Simulation summary

Within DFT (r2SCAN), orthorhombic Sc3MnN4 (Cmmm, no. 65) is found to have an average atomic basin volume of manganese from Bader analysis of 8.8 Å^3, an average atomic basin volume of scandium from Bader analysis of 8.5 Å^3 and an average atomic basin volume of nitrogen from Bader analysis of 13.2 Å^3.